r²SCAN gives AsLiSe₂ (R3m) an electron effective mass of 0.19 m₀.